{"formula": "Na2AgPoF", "sg": "P4/mmm", "xc": "HSE", "remark": "doubtful: it includes the strain energy of another functional's geometry", "energy of mixing ΔE_mix (reference states: Na3PoF and Ag3PoF, both in space group Pm-3m) [meV per atom]": -41.90}